compound, symmetry, system, functional, remark, surface energy [J/m2]
Dy3Sb2Se, Immm, (010) surface, r2SCAN+rVV10, -, 0.75
Sc3InO, Pm-3m, (221) surface, r²SCAN, -, 1.36
NiCuSb₂, P-3m1, "(11-21) facet, spin-paired calculation", r²SCAN, -, 0.86
ordered Cu₂ZnGe₀.₈₇₅Si₀.₁₂₅S₄, P-42m, (101) facet, r²SCAN, -, 0.57
KBaVO₄, Pnma, (001) facet, r²SCAN, -, 0.57
Hf₄N₃, C2/m, (201) facet, r²SCAN, -, 1.96
Sr24Hf5MoO36, P-3, (1-20) surface, r²SCAN, -, 0.86
Te₂O₅, P2₁, (102) facet, r²SCAN, -, 0.75
Y17Ir6AsO36, P1, (001) surface, r²SCAN, -, 1.14
LiAlS2, I-42d, (101) surface, r²SCAN, -, 0.69
Sc₂Ge, Pnma, (210) facet, r2SCAN+rVV10, -, 1.50
CaBiO3, P21/c, (111) surface, r2SCAN+rVV10, -, 0.99
ZrTiPd, P4/nmm, (103) facet, r2SCAN+rVV10, -, 1.98
PrNb₂Ir₂, I4/mmm, (104) facet, GGA-PBEsol, -, 1.96
FeCo₆In₃, P2₁/m, (102) facet, r²SCAN, -, 1.32
Zr₄Ti₃, P6₃/m, (20-21) facet, r²SCAN, -, 1.98
Ta2Ni3Ru3, Pmmm, (010) surface, r²SCAN, -, 2.93
KBa3Pt8, R3m, (10-14) surface, r²SCAN, -, 1.02
HfNb₂Mo, F-43m, (311) facet, r²SCAN, -, 2.30
Sr₃Sn₄Sb, Cmc2₁, (110) facet, r2SCAN+rVV10, -, 0.63
Fe11Ir5, P4/mmm, (112) surface, r²SCAN, -, 2.70
TaNi₂Ru, Cmcm, (110) facet, r²SCAN, -, 2.66
Ag8Hg3FeGe4O16, Imm2, (101) surface, r²SCAN, -, 0.54
MnPd7As2, I4/mmm, (001) surface, r²SCAN, -, 0.99
Zr₆Ru₇Ga₁₆, Fm-3m, (210) facet, r²SCAN, -, 1.66
Nb3Mo3SnSi, R3, (11-20) surface, r²SCAN, -, 2.44
BaMg₁₁, I4₁/amd, (100) facet, r²SCAN, -, 0.73
Sn16TeS31, R3m, (10-11) surface, r²SCAN, -, 0.37
Ni₅InAl₂, I4/mmm, "(116) facet, spin-paired calculation", r²SCAN, perhaps lowered by a distortion, 1.74
Rb₈Na₁₆Sb₇AsSe₃₂, I-42m, (101) facet, r²SCAN, may be polar, 0.36
Pd₈AgAu₂, C2/m, (112) facet, r²SCAN, -, 1.36
Ti₃ZnN, Cmcm, (011) facet, r²SCAN, -, 2.11